Simulation summary

CaCd3 intermetallic (Pm-3m), neutral vacancy on the Cd sublattice (V_Cd), 32-atom supercell
functional: PBEsol
density of states within about 0.4 eV of the Fermi level: 0.514 states/eV per atom

C15 ZrV2 (Fd-3m), neutral vacancy on the Zr sublattice (v_Zr), 24-atom supercell
functional: vdW-DF-cx
density of states within about 0.4 eV of the Fermi level: 1.483 states/eV per atom

Pt5SSe7Te2 (Cm)
functional: r2SCAN+rVV10
density of states within about 0.4 eV of the Fermi level: 0.248 states/eV per atom

molybdenum tin sulfide (MoSn3S8) (R-3m)
functional: PBE
density of states within about 0.4 eV of the Fermi level: 0.477 states/eV per atom

NbSiC2 (P6_3mc), substitutional P on the C site (P_C) (next to 1 Nb and 3 Si), 1 out of 16
functional: r2SCAN
density of states within about 0.4 eV of the Fermi level: 0.357 states/eV per atom

FeCoMnNi intermetallic (P4mm)
functional: PBEsol
density of states within about 0.4 eV of the Fermi level: 0.878 states/eV per atom
spin polarisation near the Fermi level: -42.12 %
largest spin moment on one atom: 3.209 μB

Si4GeC3 (P-43m), substitutional Al on the Si site (Al_Si), 25% Al substitution
functional: PW91
remark: doubtful: the average over energy may be far from the value at the Fermi level itself, and can even change the other way
density of states within about 0.4 eV of the Fermi level: 0.229 states/eV per atom

Si2CGe (R3m)
functional: RPBE
density of states within about 0.4 eV of the Fermi level: 0.255 states/eV per atom

TiPt3Si4 (Pm)
functional: PBEsol
density of states within about 0.4 eV of the Fermi level: 0.508 states/eV per atom

Li2CuO2 (C2/m), Ag substituting for Cu, 1 in 5
functional: PBEsol
remark: doubtful
density of states within about 0.4 eV of the Fermi level: 0.430 states/eV per atom

IrNi3Ge2Si2 (Pm)
functional: PBEsol
density of states within about 0.4 eV of the Fermi level: 0.304 states/eV per atom

SbNbTe4 (Pmn2_1)
functional: PBE+D3(BJ)
density of states within about 0.4 eV of the Fermi level: 0.540 states/eV per atom

vanadium tungsten nitride (VWN2) (Pmm2), substitutional Sn on the W site (Sn_W), 12.5% Sn substitution
functional: SCAN
remark: doubtful: the average over energy may be far from the value at the Fermi level itself, and can even change the other way
density of states within about 0.4 eV of the Fermi level: 0.394 states/eV per atom

tin lead silicide (Sn2Pb3Si3) (P3m1)
functional: r2SCAN+D3(BJ)
density of states within about 0.4 eV of the Fermi level: 0.127 states/eV per atom

titanium niobium silicide (Ti7Nb3Si6) (P-62m), substitutional Hf on the Ti site (Hf_Ti) (15-fold site), 1 out of 14
functional: PBEsol
density of states within about 0.4 eV of the Fermi level: 0.774 states/eV per atom

iridium oxide (IrO2) (P4_2/mnm)
functional: RPBE
density of states within about 0.4 eV of the Fermi level: 0.474 states/eV per atom

Ti2TaMoSi4 (Pmm2)
functional: r2SCAN
density of states within about 0.4 eV of the Fermi level: 0.443 states/eV per atom

titanium chromium aluminum carbide (TiCr3Al2C2) (P3m1), substitutional Nb on the Cr site (Nb_Cr) (site 3 of 3), 16.7% Nb substitution
functional: PBEsol
density of states within about 0.4 eV of the Fermi level: 0.675 states/eV per atom

Ga3AsSb2 (P3m1), Se substituting for As, 1 in 4
functional: PBE
density of states within about 0.4 eV of the Fermi level: 0.118 states/eV per atom

Ge3Sn (P-4m2), substitutional Al on the Ge site (Al_Ge) (next to 4 Ge), 16.7% Al substitution
functional: LAK
density of states within about 0.4 eV of the Fermi level: 0.331 states/eV per atom

C14 Be2Mo
functional: PBEsol
density of states within about 0.4 eV of the Fermi level: 0.299 states/eV per atom

Nb4AsP3 (Pmm2), neutral vacancy on the P sublattice (V_P) (site 3 of 3), 32-atom supercell
functional: PBEsol
density of states within about 0.4 eV of the Fermi level: 0.371 states/eV per atom

CrB-type CaSi, substitutional Ga on the Si site (Ga_Si), 25% Ga substitution
functional: PBE
density of states within about 0.4 eV of the Fermi level: 0.366 states/eV per atom

hafnium zirconium nitride (HfZrN2) (Pm)
functional: LAK
density of states within about 0.4 eV of the Fermi level: 0.299 states/eV per atom